Calculated properties

ZrO2 in its polar orthorhombic Pca2₁ form with Ge replacing 12.5% of the cations, the dopants placed on neighbouring sites, stress-free Zr28Ge4O64 supercell, uniform polarization switching through the Pbcm phase, oxygen passing through the cation planes by r²SCAN+rVV10 (remark: not checked against measurements) => barrier height for polarization switching 170.4 meV per formula unit, energy of the polarization-reversed state with respect to the starting state, for a fixed dopant arrangement -0.1 meV per formula unit, half of the polarisation reversal 2P_s along the c-axis 83.8 μC cm⁻²